formula & case & method & remark & result \\
\hline
the gas-phase ligand exchange RuOF4 + SiH(CH3)3 → RuH(O)F3 + SiF(CH3)3 & - & ωB97X-D3(BJ) & a species has a lower, rearranged form & reaction entropy at 298 K and 1 bar 16.6 J/(mol K); zero-point contribution to the reaction enthalpy 0.1 kJ/mol \\
ligand-exchange pathway from Al(C$_{2}$H$_{5}$)Cl$_{2}$ + Zn(C$_{2}$H$_{5}$)$_{2}$ to Al(C$_{2}$H$_{5}$)$_{2}$Cl + Zn(C$_{2}$H$_{5}$)Cl in the gas phase & - & ωB97X-D3(BJ) & - & reaction entropy at 298 K and 1 bar -10.6 J/(mol K); zero-point contribution to the reaction enthalpy 0.3 kJ/mol \\
the gas-phase silylation W((CH3)3CN)2(N(CH3)2)2 + Si2H6 → W((CH3)3CN)2(N(CH3)2)(SiH3) + SiH3N(CH3)2 & - & ωB97X-D3(BJ) & - & reaction entropy at 298 K and 1 bar 17.3 J/(mol K); zero-point contribution to the reaction enthalpy 4.9 kJ/mol \\
gas-phase abstraction Ir(acac)(CO)2 + F → Ir(CH3C(O)CHC(CH2)O)(CO)2 + HF & acac: acetylacetonate & ωB97X-D3(BJ) & - & reaction entropy at 298 K and 1 bar 17.4 J/(mol K); zero-point contribution to the reaction enthalpy -10.3 kJ/mol \\
gas-phase silylation MgCp2 + SiH4 → Mg(SiH3)Cp + CpH & - & ωB97X-D3(BJ) & - & reaction entropy at 298 K and 1 bar 51.7 J/(mol K); zero-point contribution to the reaction enthalpy 4.9 kJ/mol \\
gas-phase protolysis Al(CH3CH(CH3)O)(CH3)2 + CH3C(O)OH → Al(CH3C(O)O)(CH3)2 + CH3CH(CH3)OH & - & ωB97X-D3(BJ) & - & reaction entropy at 298 K and 1 bar -23.8 J/(mol K); zero-point contribution to the reaction enthalpy 0.8 kJ/mol \\
protonolysis reaction Ru(NH$_{2}$)F$_{4}$(g) + NH$_{3}$(g) → Ru(NH$_{2}$)$_{2}$F$_{3}$(g) + HF(g) & - & ωB97X-D3(BJ) & - & reaction entropy at 298 K and 1 bar -12.7 J/(mol K); zero-point contribution to the reaction enthalpy -1.6 kJ/mol \\
the gas-phase protolysis Ta(CH3O)Cl4 + CH3OH → Ta(CH3O)2Cl3 + HCl & - & ωB97X-D3(BJ) & - & reaction entropy at 298 K and 1 bar -27.6 J/(mol K); zero-point contribution to the reaction enthalpy -9.2 kJ/mol \\
gas-phase abstraction by OH from Ta(N(CH$_{3}$)$_{2}$)5, giving Ta(CH$_{3}$NCH$_{2}$)(N(CH$_{3}$)$_{2}$)4 + H$_{2}$O & - & ωB97X-D3(BJ) & - & reaction entropy at 298 K and 1 bar 20.7 J/(mol K); zero-point contribution to the reaction enthalpy -3.3 kJ/mol \\
the gas-phase oxidative addition Mo(CH2CHCHCH2)2 + HI → MoH(CH2CHCHCH2)2I & - & ωB97X-D3(BJ) & a species has a lower, rearranged form & reaction entropy at 298 K and 1 bar -169.6 J/(mol K); zero-point contribution to the reaction enthalpy 21.5 kJ/mol \\
the gas-phase protolysis Ga(CH3)2F + HF → Ga(CH3)F2 + CH4 & - & ωB97X-D3(BJ) & - & reaction entropy at 298 K and 1 bar -11.4 J/(mol K); zero-point contribution to the reaction enthalpy 5.5 kJ/mol \\
gas-phase ligand exchange Rh(EtCp)(CO)2 + Al(CH3)3 → Rh(CH3)(CO)2 + Al(EtCp)(CH3)2 & - & ωB97X-D3(BJ) & - & reaction entropy at 298 K and 1 bar 17.8 J/(mol K); zero-point contribution to the reaction enthalpy -0.3 kJ/mol \\
protonolysis reaction Ga(C$_{2}$H$_{5}$)$_{3}$(g) + PH$_{3}$(g) → Ga(C$_{2}$H$_{5}$)$_{2}$(PH$_{2}$)(g) + C$_{2}$H$_{6}$(g) & - & ωB97X-D3(BJ) & - & reaction entropy at 298 K and 1 bar 3.0 J/(mol K); zero-point contribution to the reaction enthalpy 10.5 kJ/mol \\
ligand-exchange pathway from GaF$_{3}$ + SiH(CH$_{3}$)$_{3}$ to GaHF$_{2}$ + SiF(CH$_{3}$)$_{3}$ in the gas phase & - & ωB97X-D3(BJ) & - & reaction entropy at 298 K and 1 bar 6.3 J/(mol K); zero-point contribution to the reaction enthalpy -2.5 kJ/mol \\
gas-phase reaction of SiH$_{3}$N(CH$_{3}$)$_{2}$ with H$_{2}$O$_{2}$ giving SiH$_{2}$(N(CH$_{3}$)$_{2}$)(OOH) and H$_{2}$ & - & ωB97X-D3(BJ) & - & reaction entropy at 298 K and 1 bar -47.6 J/(mol K); zero-point contribution to the reaction enthalpy -15.0 kJ/mol \\
reaction Ti(CH$_{3}$)Cl$_{3}$(g) + SiH$_{2}$Cl$_{2}$(g) → Ti(SiHCl$_{2}$)(CH$_{3}$)Cl$_{2}$(g) + HCl(g) & - & ωB97X-D3(BJ) & - & reaction entropy at 298 K and 1 bar -0.3 J/(mol K); zero-point contribution to the reaction enthalpy -9.2 kJ/mol \\
protonolysis reaction Ta(CH$_{3}$O)(CH$_{3}$)$_{3}$Cl(g) + CH$_{3}$OH(g) → Ta(CH$_{3}$O)$_{2}$(CH$_{3}$)$_{3}$(g) + HCl(g) & - & ωB97X-D3(BJ) & - & reaction entropy at 298 K and 1 bar -13.7 J/(mol K); zero-point contribution to the reaction enthalpy -11.2 kJ/mol \\
gas-phase abstraction Ni(Me-amd)2 + OH → Ni(CH3NC(CH3)NCH2)(Me-amd) + H2O & Me-amd: N,N'-dimethylacetamidinate & ωB97X-D3(BJ) & spin-contaminated & reaction entropy at 298 K and 1 bar 19.9 J/(mol K); zero-point contribution to the reaction enthalpy -0.7 kJ/mol \\
protonolysis reaction MoO$_{2}$Br$_{2}$(g) + PH$_{3}$(g) → MoO$_{2}$(PH$_{2}$)Br(g) + HBr(g) & - & ωB97X-D3(BJ) & - & reaction entropy at 298 K and 1 bar 4.1 J/(mol K); zero-point contribution to the reaction enthalpy -4.6 kJ/mol \\
ligand-exchange pathway from AlH(CH$_{3}$)$_{2}$ + GeH$_{4}$ to AlH$_{2}$(CH$_{3}$) + GeH$_{3}$CH$_{3}$ in the gas phase & - & ωB97X-D3(BJ) & - & reaction entropy at 298 K and 1 bar 4.6 J/(mol K); zero-point contribution to the reaction enthalpy 2.0 kJ/mol \\
the gas-phase abstraction Pt(CH3)2(CO)2 + NH2 → Pt(CH2)(CH3)(CO)2 + NH3 & - & ωB97X-D3(BJ) & - & reaction entropy at 298 K and 1 bar -3.0 J/(mol K); zero-point contribution to the reaction enthalpy 5.7 kJ/mol \\
oxidative addition of H$_{2}$O to Ir(hfac)(CO) in the gas phase, giving IrH(hfac)(OH)(CO) & hfac: hexafluoroacetylacetonate & ωB97X-D3(BJ) & - & reaction entropy at 298 K and 1 bar -150.4 J/(mol K); zero-point contribution to the reaction enthalpy 5.5 kJ/mol \\
gas-phase protolysis Ta(N(CH$_{3}$)$_{2}$)5 + N$_{2}$H$_{4}$ → Ta(N(CH$_{3}$)$_{2}$)4(NH$_{2}$NH) + HN(CH$_{3}$)$_{2}$ & - & ωB97X-D3(BJ) & - & reaction entropy at 298 K and 1 bar 12.0 J/(mol K); zero-point contribution to the reaction enthalpy -0.2 kJ/mol \\
gas-phase protolysis MoH2(EtCp)2 + HI → MoH(EtCp)2I + H2 & - & ωB97X-D3(BJ) & - & reaction entropy at 298 K and 1 bar -34.7 J/(mol K); zero-point contribution to the reaction enthalpy -3.3 kJ/mol \\
ligand-exchange pathway from ReF$_{6}$ + TiCl$_{4}$ to ReClF$_{5}$ + TiCl$_{3}$F in the gas phase & - & ωB97X-D3(BJ) & - & reaction entropy at 298 K and 1 bar 21.0 J/(mol K); zero-point contribution to the reaction enthalpy 1.5 kJ/mol \\
protonolysis reaction CuCl(g) + CH$_{3}$CH$_{2}$OH(g) → Cu(CH$_{3}$CH$_{2}$O)(g) + HCl(g) & - & ωB97X-D3(BJ) & - & reaction entropy at 298 K and 1 bar -0.3 J/(mol K); zero-point contribution to the reaction enthalpy -13.2 kJ/mol \\
the gas-phase protolysis RhClI2 + HI → RhI3 + HCl & - & ωB97X-D3(BJ) & a ground state's spin is unsure & reaction entropy at 298 K and 1 bar -16.4 J/(mol K); zero-point contribution to the reaction enthalpy 2.4 kJ/mol \\
gas-phase oxidative addition Ru(chd)(CO)2 + H2S → RuH(chd)(SH)(CO)2 & chd: 1,3-cyclohexadiene & ωB97X-D3(BJ) & a species has a lower, rearranged form; the path may end in a higher isomer of the product & reaction entropy at 298 K and 1 bar -157.4 J/(mol K); zero-point contribution to the reaction enthalpy 9.1 kJ/mol \\
the gas-phase silylation Pt(acac)2 + SiHCl3 → Pt(SiCl3)(acac) + Hacac & Hacac: acetylacetone (enol), acac: acetylacetonate & ωB97X-D3(BJ) & an atom bridges the metal and another atom in the product & reaction entropy at 298 K and 1 bar 37.3 J/(mol K); zero-point contribution to the reaction enthalpy 1.7 kJ/mol \\
gas-phase reaction Hf(CH3O)3Cp + SiH(NH2)3 → HfH(CH3O)3 + Si(NH2)3(cyclo[CHCHCHCHCH]) & second reactant: a molecular model of a hydride on nitride; surface modeled: silicon nitride & ωB97X-D3(BJ) & - & reaction entropy at 298 K and 1 bar 21.7 J/(mol K) \\